Within GGA-PBEsol, In1 Mg2 Na1 Se4 (Ama2) is found to have an E_form of -0.95 eV/atom.